1. amorphous TiO2 with 4.1×10¹⁴ OH/cm², reaction O-H* + HfCl4 → O-HfCl3* + HCl at a full inhibitor layer of trimethoxy(propyl)silane (bound by Si(nPr)(OMe)3 + H* → SiC5H13O2* + CH4O; 2.0 per nm²), 1.46 nm² cell, gas at 10 Pa: transition-state theory on optB88-vdW//r2SCAN+rVV10 (remark: not checked against measurements; from a constrained structure, not a true saddle; one patch of a glass that a learned potential made; the rate leaves out the wait in a deeper state, so may be far too fast; the top may be a constrained point on the way into the layer; with estimated vibrations) log10 of the net rate per site in s⁻¹ at 150 °C, ignoring competing reactions 2.7, log10 of the net rate per site in s⁻¹ at 250 °C, ignoring competing reactions 3.5, log10 of the net rate per site in s⁻¹ at 350 °C, ignoring competing reactions 2.8
2. amorphous SiO2 with 4.1×10¹⁴ OH/cm², reaction O-H* + Ru(tmm)(CO)3 → O-Ru(CO)3(tmm·H)* (Ru(tmm)(CO)3 = tricarbonyl(trimethylenemethane)ruthenium) at a full inhibitor layer of tris(dimethylamino)(methyl)silane (bound by SiMe(NMe2)3 + H* → SiC5H15N2* + C2H7N; 1.4 per nm²), 1.45 nm² cell, gas at 10 Pa: transition-state theory on r2SCAN+rVV10 (remark: not checked against measurements; from a constrained structure, not a true saddle; one patch of a glass that a learned potential made; the slab has a lower form; with estimated vibrations) Ea(from adsorbed state, 250 °C) in the Arrhenius rate law 1.39 eV, log10 of the first-order pre-exponential factor for reaction of the adsorbed species in s⁻¹ at 250 °C 11.9, log10 of the forward rate constant from the adsorbed state (s⁻¹) at 250 °C -1.5, log10 of the rate constant of the reverse reaction in s⁻¹ at 250 °C 3.1, log10 of forward reaction events per site per second at 250 °C, disregarding the reverse reaction -9.8
3. CH3OH(ads) on IrAl(110) with Al/Ir termination: detailed balance with unit sticking on optB88-vdW//rev-vdW-DF2 (remark: the same calculation in rev-vdW-DF2 missed its lab check on binding energies) log10 of the rate constant for desorption in s⁻¹ at 200 °C 8.0, log10 of the rate constant for desorption in s⁻¹ at 300 °C 9.3, log10 of the rate constant for desorption in s⁻¹ at 400 °C 10.3
4. non-crystalline In–Ga–Zn oxide with [In]:[Ga]:[Zn] = 5:1:3, O atom (neighbours Zn at 2.05 Å (which has 4 O), In at 2.15 Å (6 O), In at 2.21 Å (5 O), In at 2.27 Å (6 O); 2.4 Å from the defect) at an O vacancy (charge +2; the missing O was bonded to 4 In; nearest metals In at 2.2 Å, In at 2.4 Å, In at 2.4 Å, In at 2.4 Å and Zn at 3.6 Å): LAK on r2SCAN geometries (remark: such values missed their lab check; a learned potential made the glass) ¹⁷O quadrupole coupling constant (C_Q) 2.40 MHz, electric-field-gradient (EFG) asymmetry η 0.43
5. fluorinated monoclinic HfO2(-111) surface at a F coverage of 18.3 nm⁻², ligand transfer F* + BCl3 → Cl* + BFCl2, which hands Cl to a top Hf atom (originally bonded to 5 F and 3 O; already with 2 Cl in place of as many F; already 2.8 Å from its original site), 1.31 nm² cell: transition-state theory on ωB97M-V//r2SCAN+rVV10 (remark: r2SCAN+rVV10 missed its lab check on barriers; a higher saddle may lie on the way; other bonds change too; the products lie above the transition state; the saddle covers only a later part of the step; the starting surface has a lower form; the surface is metastable, as it has a lower form) log10 of the unimolecular rate constant in s⁻¹ at 150 °C, adsorbed state to transition state 10.5, log10 of the unimolecular rate constant in s⁻¹ at 250 °C, adsorbed state to transition state 11.0, log10 of the unimolecular rate constant in s⁻¹ at 350 °C, adsorbed state to transition state 11.4
6. reduced-density amorphous InGaZnO4 (ρ = 4.75 g cm⁻³), O atom (neighbours Zn at 1.91 Å (which has 3 O), In at 2.07 Å (5 O), In at 2.15 Å (3 O); 2.88 Å from the defect) at an O vacancy holding one H (charge 0; as H on metal; the missing O was bonded to 2 In, 1 Ga and 1 Zn; nearest metals Zn at 2.0 Å, Ga at 2.2 Å, In at 2.6 Å, In at 2.9 Å and Ga at 3.2 Å): HSE06 on r2SCAN geometries (remark: not checked against measurements; a learned potential made the glass; this form is never the stable one in HSE06) isotropic component of the ¹⁷O hyperfine tensor -137 MHz, ¹⁷O hyperfine principal value (smallest in magnitude) -127 MHz, principal ¹⁷O hyperfine coupling constant of intermediate magnitude -127 MHz, ¹⁷O hyperfine coupling Azz (largest-magnitude principal value) -155 MHz
7. reaction of H3PO4 with Si(OH)3–OSiH3 (model compound for SiO2) that cleaves the Si–O linkage in aqueous solution, 3 further explicit waters, etchant at 1 mol/L, associative path: LC-ωPBE-D3(BJ)/SMD//B3LYP-D4 (remark: this method missed its lab check) reactant-complex free energy at 25 °C, referenced to the free reactants 27.0 kJ/mol, ΔG_TS1 relative to the sum of the isolated reactants (Si–O bond making, T = 25 °C) 50.6 kJ/mol, free energy of intermediate 1 (adduct) at 25 °C with respect to the separated reactants 44.6 kJ/mol, Gibbs free energy of the second intermediate (adduct) relative to the separated reactants at 25 °C 68.3 kJ/mol, Gibbs free energy of the product complex relative to the separated reactants at 25 °C 31.6 kJ/mol
8. *CoH(PF3) → *Co(PF3) + *H on the Al/Co-terminated CoAl(110) facet: harmonic transition-state theory on rev-vdW-DF2 (remark: this method missed its lab check on barriers; a ligand is bound by another atom than usual; the program warned about an electronic state) log10 of the rate constant of the forward reaction in s⁻¹ at 200 °C 12.2, log10 of the rate constant of the forward reaction in s⁻¹ at 300 °C 12.5, log10 of the rate constant of the forward reaction in s⁻¹ at 400 °C 12.7
9. tetragonal (P42/nmc) Hf0.5Zr0.5O2 with S on 6.25% of the anion sites, stress-free, one quasi-random Hf16Zr16O60S4 cell: HSE06 (remark: not checked against measurements; the tetragonal cell is distorted, and is tetragonal only on average) mean optical dielectric constant 4.84
10. amorphous SiO2 with an orthorhombic Hf0.5Zr0.5O2(100) overlayer, Hf atom (bonded to 6 O at 2.04 to 2.30 Å; 0.9 Å into the orthorhombic Hf0.5Zr0.5O2 from the interface) in a stack: PBEsol ΔSCF on HSE06 geometries (remark: atoms' shifts narrowly missed their lab check; one small model of the interface; the alloy is an ordered stand-in; the frozen core made Hf's shifts 21% too large in test molecules) Hf 4f XPS chemical shift referenced to the mean line in the interior of the orthorhombic Hf0.5Zr0.5O2 0.54 eV, initial-state part of the Hf 4f shift (relative to the mean line inside the orthorhombic Hf0.5Zr0.5O2) 0.37 eV, final-state (screening) part of the Hf 4f shift (relative to the mean line inside the orthorhombic Hf0.5Zr0.5O2) 0.17 eV
11. Mo(110) slab with a p(2×1) array of O adatoms in threefold-coordinated hollows (½ monolayer), surface Mo atom (bonded to O and 10 Mo, and to S of the adsorbate; 1.1 Å below the adsorbate-free surface's top heavy atom) beside intact adsorbed MeSH, coverage 0.89 per nm²: r2SCAN+rVV10 (remark: at best metastable, as a reacted form is lower) Mo–O bond length 2.11 Å, shortest Mo-Mo bond distance 2.60 Å, maximum bond distance r_max(Mo–Mo) 3.24 Å, Mo–S bond length to the adsorbate 2.58 Å
12. surface reaction SiF2N(CH3)2* → SiFN(CH3)2* + F* on the Si-terminated MnP-type RhSi(011) surface (axes b < a < c): optB88-vdW//rev-vdW-DF2 (remark: the same calculation in rev-vdW-DF2 missed its lab check) activation energy (Ea) relative to the adsorbed reactant state 0.65 eV
13. wurtzite AlN with Sc on 4.17% of the cation sites, stress-free, one quasi-random Al46Sc2N48 cell, lowest unconstrained path found for polarization reversal in 48 formula units: HSE06 on r2SCAN+rVV10 geometries (remark: not checked against measurements) polarization switching barrier 84.6 meV per formula unit
14. gas-phase ion-pair formation e⁻ + BBr3(NCMe) → BBr2(NCMe)⁺ + Br⁻ + e⁻, NCMe: acetonitrile: ωB97M-V//ωB97X-D3(BJ) (remark: not checked against measurements) thermodynamic threshold (T = 0 K) 5.98 eV
15. hydroxylated monoclinic ZrO2(-111), with 4.5 bridging OH per nm², reaction HfCl4 → HfCl3* + Cl*, 1.33 nm² cell: ωB97M-V//r2SCAN+rVV10 (remark: not checked against measurements; the product is barely a minimum) E(adsorbed products) − E(separated reactants) -2.31 eV
16. beryllium-doped Hf0.5Zr0.5O2 in the polar Pca2_1 phase, Be on 3.12% of cation sites with compensating V_O on 1.56% of O sites, (001) film at 0% biaxial strain, one quasi-random Zr16Hf15BeO63 cell, single domain, axis 1 the long one and 3 along the polarization as counted from fluorite: PBEsol (remark: not checked against measurements) 33 component of the piezoelectric stress tensor e -1.31 C/m2, 31 component of the piezoelectric stress tensor e -1.32 C/m2, 32 component of the piezoelectric stress tensor e -1.48 C/m2, 15 component of the piezoelectric stress tensor e -0.20 C/m2, 24 component of the piezoelectric stress tensor e 0.71 C/m2
17. rutile SnO2, F-on-O substitution (FO), charge +1, no free-carrier scattering, averaged over directions: HSE06 (partly with r2SCAN force constants) + T-matrix and Boltzmann transport (remark: the same calculation in r2SCAN missed its lab check on dopants that give free carriers; the defect's scattering is probably a little low) κ_lat(300 K) at a defect concentration of 1×10¹⁷ cm⁻³ 47.7 W/(m·K), phonon thermal conductivity at room temperature and a defect density of 1 × 10¹⁸ cm⁻³ 47.7 W/(m·K), κ_lat(300 K) at a defect concentration of 1×10¹⁹ cm⁻³ 47.2 W/(m·K), lattice thermal conductivity κL (300 K, 1e20 defects/cm³) 43.5 W/(m·K), lattice thermal conductivity at room temperature for a defect concentration of 1 × 10²¹ cm⁻³ 28.5 W/(m·K)
18. alpha-Al2O3, N-on-O substitution (NO), charge -1, atom: O with 4 Al at 1.81 to 2.01 Å, 2.6 Å from the defect: r2SCAN ΔSCF (remark: such values missed their lab check) O 1s core-level shift relative to the perfect crystal -0.76 eV, initial-state component of the oxygen 1s XPS chemical shift, referenced to the defect-free host -0.73 eV, final-state contribution to the O 1s core-level shift relative to the perfect crystal -0.03 eV
19. isolated neutral Ca–Lu diatomic system, lowest electronic state found, head-on collision, by centre-of-mass energy: scalar-relativistic Hartree-Fock (remark: not checked against measurements) r_min(E = 1000 eV) 0.602 Å, r_min(E = 3000 eV) 0.4297 Å
20. Zn-doped Σ5 (001) twist grain boundary in fcc Rh, one solute atom per 0.72 nm²: PBEsol (remark: the same calculation in r2SCAN missed its lab check) solute binding energy at the most stable site relative to a substitutional site in bulk Rh, negative if bound -0.26 eV
21. N-terminated (10-11) surface of epsilon-phase TaN containing one F-on-Ta point defect at a depth of 0.6 Å, F relaxes off the site: rev-vdW-DF2 (remark: this method missed its lab check on pure metals; metastable, as the impurity lies over 1 eV lower away from the site) formation energy of substitutional F on the Ta site relative to HF(g) − 1/2 H2(g) and Ta(s) 0.35 eV
22. Si, N interstitial defect (N_{i}), charge +1: r2SCAN distance between N and its nearest Si neighbour 1.69 Å, interatomic distance r(N–Si) to the 2nd through 3rd closest Si atoms 1.79 Å
23. beta-Si3N4, C-on-Si substitution (CSi): r2SCAN QTAIM charge of the C atom with the defect in the 0 charge state 1.18 e, QTAIM charge of the C atom with the defect in the -1 charge state 1.07 e, QTAIM charge of the C atom with the defect in the -2 charge state 0.42 e
24. HCl adsorbed on Al-terminated RuAl(100): RPBE//rev-vdW-DF2 (remark: the same calculation in rev-vdW-DF2 missed its lab check) chemisorption or physisorption energy (negative if bound) -0.05 eV